RPBE predicts that the Σ53 (950)[001] symmetric tilt grain boundary in bcc Ta (remark: the same calculation in r2SCAN missed its lab check; may depend on the cell's size) has a grain boundary energy of 1.410 J/m^2.
binary-encounter-Bethe (BEB) theory on Hartree-Fock orbitals with an ωB97M-V threshold predicts that gaseous TeHCl (name: chlorohydridotellurium) (remark: not checked against measurements) has a Maxwellian EII rate coefficient at kT_e = 2 eV of 4.3e-16 m³/s, a Maxwellian EII rate coefficient at kT_e = 3 eV of 2.9e-15 m³/s, a Maxwellian EII rate coefficient at kT_e = 5 eV of 1.6e-14 m³/s and a Maxwellian EII rate coefficient at kT_e = 10 eV of 7.3e-14 m³/s.
rev-vdW-DF2 predicts that AlCl_ads + H_ads → Al_ads + HCl_ads on the (321) surface of molybdenum (remark: this method puts whole depositions too far uphill) has a reaction energy with each species adsorbed separately of 2.30 eV.
scalar-relativistic r2SCAN gives an isolated neutral Kr–Te atom pair (lowest electronic state found) an E(next) − E(lowest) for the electron configurations found at R = 0.35 Å of 0.36 eV, an E(next) − E(lowest) for the electron configurations found at R = 0.4 Å of 0.68 eV, an E(next) − E(lowest) for the electron configurations found at R = 0.45 Å of 0.38 eV, an E(next) − E(lowest) for the electron configurations found at R = 0.5 Å of 0.03 eV, an E(next) − E(lowest) for the electron configurations found at R = 0.7 Å of 0.36 eV and an E(next) − E(lowest) for the electron configurations found at R = 2.4 Å of 0.77 eV.
r2SCAN predicts that a Si substitutional on Ti in Al1 N2 Ti1 [I41/amd] (an ordered alloy) (remark: not checked against measurements) has an E_sol(Si), μ_Si = E_bulk(Si), μ_Ti = E_bulk(Ti) of 3.42 eV.
PBE0-D3(BJ)//ωB97X-D3(BJ) predicts that the gas-phase dissociative ionization e⁻ + iPrCpH → C8H11⁺ (SMILES C[C](C)C1=CC=CC1) + H + 2 e⁻ (parent molecule: 1-isopropylcyclopentadiene) has a thermodynamic threshold energy at 0 K of 9.36 eV.
ωB97M-V//r2SCAN+rVV10 predicts that the reaction O-H* + Hf(MeCp)2Me(OMe) → O-Hf(MeCp)2Me* + MeOH (Hf(MeCp)2Me(OMe) = methoxo(methyl)bis(methylcyclopentadienyl)hafnium) at a full inhibitor layer of trimethoxy(propyl)silane (bound by Si(nPr)(OMe)3 + H* → SiC5H13O2* + CH4O; 2.5 per nm²), less one molecule per cell, on amorphous HfO2 with 6.7 OH per nm² (1.19 nm² cell) (remark: not checked against measurements; one patch of a glass that a learned potential made; the separated products may be too high) has a ΔE_rxn (separated reactants → separated products) of 0.91 eV.
PBEsol gives cubic TiC (r2SCAN structure) a Fermi velocity averaged over the Fermi surface of 6.14 ×10⁵ m/s.